First-principles data

formula	case	method	remark	Mo 3d5/2 core-electron binding energy (CEBE) from EF on a scale anchored to one measured line [eV]	molybdenum 3d5/2 core-electron binding energy shift (ΔCEBE) from the same level in the substrate [eV]	Mo 3d5/2 initial-state shift vs. the substrate line [eV]	Mo 3d5/2 XPS shift due to final-state effects, measured from the substrate's own peak [eV]
clean Mo(110) surface	surface Mo atom (bonded to H and 10 Mo; level with the adsorbate-free surface's top heavy atom; one of 3 alike) beside reacted HBr (split into Br (on Mo) and H (on Mo)), at a coverage of 0.89/nm²	r2SCAN ΔSCF on r2SCAN+rVV10 geometries	other products may be lower	227.74	-0.15	-0.01	-0.14